Calculated properties

## the reaction SiHCl* → SiCl* + H* on Si/Ti-terminated C54-TiSi2(131) (axes a < b < c)
RPBE//rev-vdW-DF2 results
remark: not checked against measurements
reaction energy for separately adsorbed reactants and products: 0.20 eV